## Mg$_{3}$F$_{2}$Br$_{4}$ in I4/mmm, No. 139, I$_\text{Br}$ center, substituted fraction x = 1/16
DFT (PBEsol) results
lattice constant a: 7.759 Å
lattice constant c: 7.563 Å
mean distance from the doped site to its 3 nearest neighbours: 2.852 Å
change in volume per atom: 1.170 %

## LiSbTe2 in P-3m1, (10-10) surface, 11.1 Å film
hybrid DFT (HSE06) results
calculated band gap: 1.20 eV